We ran RPBE on interstitial O at the Σ7 (21-30) twin boundary in WC-type TaN (1 solute atom per 0.90 nm²) (remark: not checked against measurements) and found that its segregation energy for the energetically preferred site, interstitial solute in bulk TaN as reference (negative = stable segregation) is -3.63 eV.